Computed values

r2SCAN run on CuAg5 in C2/m finished: Cu 3d partial density of states at the Fermi level per eV per Cu atom = 0.080, Ag 4d partial density of states at the Fermi level per eV per Ag atom = 0.040
r2SCAN run on Al12Mg16Sr in R3m finished: Sr 4d partial density of states at the Fermi level per eV per Sr atom = 0.55, Al 3p partial density of states at the Fermi level per eV per Al atom = 0.29